When an ultrathin sheet of IInTe (+3% uniaxial strain along a shortest lattice vector, other dimensions held) is calculated with PBE, the conduction band minimum below the vacuum level is 4.4 eV. We ran rVV10 on a sheet of HfSe2 and found that its conduction band minimum below the vacuum level is 5.0 eV. We ran PBEsol on a sheet of MoSeTe (remark: doubtful) and found that its conduction band minimum below the vacuum level is 4.1 eV. We ran HSEsol on a sheet of ZrMo2O8 (+3.2% uniaxial strain in its plane, at right angles to a shortest lattice vector) and found that its conduction band minimum below the vacuum level is 5.3 eV. When an ultrathin sheet of OSe3W2 is calculated with PBE (remark: doubtful), the conduction band minimum below the vacuum level is 3.2 eV. We ran HSE06@PBE on an ultrathin sheet of ordered SnS0.5Se0.5 (on the lattice of Ge2SSe) (remark: doubtful) and found that its conduction band minimum below the vacuum level is 3.0 eV. We ran PBE on a sheet of SnSiF8 (remark: doubtful) and found that its conduction band minimum below the vacuum level is 6.3 eV. When an ultrathin sheet of AgCrP2Se6 (+3.6% uniaxial strain in its plane, at right angles to a shortest lattice vector, other dimensions held) is calculated with HSE06, the conduction band minimum below the vacuum level is 4.4 eV. When an ultrathin sheet of Cl6CoCr is calculated with PBEsol, the conduction band minimum below the vacuum level is 5.3 eV. When a sheet of GeS (+2.4% uniaxial strain in its plane, at right angles to a shortest lattice vector) is calculated with PBE, the conduction band minimum below the vacuum level is 3.3 eV. When a sheet of WMo3O12 (+1% uniaxial strain in its plane, at right angles to a shortest lattice vector) is calculated with PBEsol (remark: doubtful), the conduction band minimum below the vacuum level is 8.0 eV. We ran LDA on an ultrathin sheet of Cl6CoIr (+2.25% biaxial strain in its plane) and found that its conduction band minimum below the vacuum level is 5.4 eV. We ran r2SCAN on an ultrathin sheet of GaTe and found that its conduction band minimum below the vacuum level is 3.7 eV. We ran PBE on a sheet of SnGeO4 (-1.6% uniaxial strain along a shortest lattice vector) and found that its conduction band minimum below the vacuum level is 5.6 eV. When an ultrathin sheet of ordered ScSbSe0.5S1.5Te is calculated with LDA (remark: doubtful), the conduction band minimum below the vacuum level is 5.0 eV. When an ultrathin sheet of FTl is calculated with vdW-DF-cx, the conduction band minimum below the vacuum level is 1.9 eV. When a sheet of GeSb2SeTe3 (+0.5% uniaxial strain along a shortest lattice vector) is calculated with PBE (remark: doubtful), the conduction band minimum below the vacuum level is 4.7 eV. We ran rSCAN on an ultrathin sheet of Bi2S3 (+1.2% biaxial strain in its plane) and found that its conduction band minimum below the vacuum level is 5.5 eV. We ran LDA on an ultrathin sheet of GeSb2Se4 (-0.75% biaxial strain in its plane) (remark: doubtful) and found that its conduction band minimum below the vacuum level is 4.7 eV. When a sheet of CdI2 is calculated with PBE, the conduction band minimum below the vacuum level is 3.9 eV. We ran r2SCAN on an ultrathin sheet of Sb2Te3 and found that its conduction band minimum below the vacuum level is 4.3 eV. When a sheet of V2O5 (+0.75% biaxial strain in its plane) is calculated with PBE, the conduction band minimum below the vacuum level is 7.2 eV. We ran PBEsol on an ultrathin sheet of InSe (-1.5% biaxial strain in its plane) and found that its conduction band minimum below the vacuum level is 4.2 eV. We ran PBE on an ultrathin sheet of ordered Mo0.75W0.25S2 (+0.8% biaxial strain in its plane) and found that its conduction band minimum below the vacuum level is 4.3 eV.